Simulation summary

Task: estimate the r²SCAN result for La12ZnSi5 in Immm.
Answer: absorption cross section per unit volume of a small sphere in water from 400 to 700 nm 18 μm²/μm³ and absorption cross section per unit volume of a small sphere in water from 700 to 1350 nm 4.9 μm²/μm³

Task: estimate the r²SCAN result for Ca2Pt2Ag in C2/c.
Answer: average Bader volume of Ca 13.7 Å^3, average Bader volume of Pt 28.0 Å^3 and average Bader volume of Ag 23.9 Å^3

Q: What does r2SCAN+U+rVV10 give for KBaCrCl6 in P-31c?
A: The heat of formation is -2.06 eV per atom.

Q: What does r2SCAN+SOC give for CaMgS2 in Cmcm?
A: The valence-band spin-splitting energy is 0.00 meV, the k-linear spin-splitting coefficient of the valence band is 0.00 eV Å, the CB spin splitting is 0.00 meV and the spin-splitting coefficient α_CB is 0.00 eV Å.